First-principles data

[transition-state theory on rev-vdW-DF2//r2SCAN+rVV10] clean W(110), reaction Ta(NtBu)(NMe2)3 → Ta(NtBu)(NMe2)2* + NMe2* (Ta(NtBu)(NMe2)3 = (tert-butylimido)tris(dimethylamido)tantalum) at a full inhibitor layer of butanethiol (bound by BuSH → C4H9S* + ½ H2; 6.1 per nm²), 1.48 nm² cell, gas at 10 Pa (remark: not checked against measurements; from a constrained structure, not a true saddle; the final products' energy is unknown; with estimated vibrations): log10(net TOF / s⁻¹) at 150 °C, without competing reactions = -109.7, log10(net TOF / s⁻¹) at 250 °C, without competing reactions = -90.0, log10(net TOF / s⁻¹) at 350 °C, without competing reactions = -76.7
[transition-state theory on optB88-vdW//r2SCAN+rVV10] hydroxylated wurtzite ZnO(0001), with 5.6 bridging OH per nm², reaction Mo(CO)6 → Mo(CO)5* + CO, 1.08 nm² cell, gas at 10 Pa (remark: r2SCAN+rVV10 missed its lab check on sticking probabilities; the polar slab has an unscreened field): log10(net TOF / s⁻¹) at 150 °C, without competing reactions = -4.3, log10(net TOF / s⁻¹) at 250 °C, without competing reactions = -3.5, log10(net TOF / s⁻¹) at 350 °C, without competing reactions = -2.9, log10(net TOF / s⁻¹) at 450 °C, without competing reactions = -2.4